## CHf2MoN2 (space group P3m1)
DFT (PBEsol) results
atomic volume: 11.1 Å^3/atom